First-principles data

crystal	case	functional	remark	Arrhenius activation energy of molecular desorption (400 °C) [eV]	log10 of the rate constant of molecular desorption in s⁻¹ (250 °C)	log10 of the rate constant of molecular desorption in s⁻¹ (400 °C)	log10 of the rate constant of molecular desorption in s⁻¹ (550 °C)
clean W(110)	TaCl5 adsorbed on a full inhibitor layer of aniline (bound by aniline → C6H6N* + ½ H2; 2.7 per nm²), less one molecule per cell,, 1.48 nm² surface unit cell	transition-state theory on optB88-vdW//r2SCAN+rVV10	not checked against measurements; with estimated vibrations	3.14	-12.5	-5.7	-1.4